Computed values

NbMoN₂ (space group P6̄m2) by r2SCAN meta-GGA -> softest optical mode frequency at q = 0 (negative if unstable) 124.3 cm-1
SnSb₂Se₂Te₂ (space group R3m) by PBE+D3(BJ) -> softest optical mode frequency at q = 0 (negative if unstable) 36.59 cm-1
ordered Mg₀.₂₅Cd₀.₅Hg₀.₂₅Se (space group Cm) by PET-MAD-S 1.6 (machine-learned potential) -> softest optical mode frequency at q = 0 (negative if unstable) 25.56 cm-1
NiAuSn₈ (space group C222) by DFT-LDA -> softest optical mode frequency at q = 0 (negative if unstable) 43.62 cm-1
In5P3As2 (space group R3m) by DFT (PBEsol) -> softest optical mode frequency at q = 0 (negative if unstable) 33.80 cm-1
WRuN (space group P4/nmm) by DFT (PBEsol) -> softest optical mode frequency at q = 0 (negative if unstable) 82.90 cm-1
HfTiGe2Si2 (space group C2) by MACE-MPA-0 (machine-learned potential) -> softest optical mode frequency at q = 0 (negative if unstable) 106.7 cm-1
ordered GaP₀.₂As₀.₄Sb₀.₄ (space group R3m) by PET-OMat-S (machine-learned potential) -> softest optical mode frequency at q = 0 (negative if unstable) 34.90 cm-1
Sr₂SnBiP₂ (space group P4mm) by DFT (PBE) -> softest optical mode frequency at q = 0 (negative if unstable) 25.50 cm-1
PtNiGeSi (space group Pmc2₁) by PET-OMat-S (machine-learned potential) -> softest optical mode frequency at q = 0 (negative if unstable) 78.05 cm-1
ZrTiNbN₃ (space group Imm2) by PET-OMAD-S (machine-learned potential) -> softest optical mode frequency at q = 0 (negative if unstable) 131.9 cm-1
ordered In₀.₆Al₀.₄P (space group R3m) by PET-MAD-S 1.6 (machine-learned potential) -> softest optical mode frequency at q = 0 (negative if unstable) 43.00 cm-1
HgSnNP (space group P3m1) by DFT (PBE) -> softest optical mode frequency at q = 0 (negative if unstable) 41.50 cm-1
Hf₂CSi (space group Pmn2₁) by PET-MAD-S 1.6 (machine-learned potential) -> softest optical mode frequency at q = 0 (negative if unstable) 89.73 cm-1
PdNiGe2 (space group P21/m) by PET-OMat-S (machine-learned potential) -> softest optical mode frequency at q = 0 (negative if unstable) 86.07 cm-1
WMo₂Si₆ (space group C222) by PET-OMAD-S (machine-learned potential) -> softest optical mode frequency at q = 0 (negative if unstable) 160.2 cm-1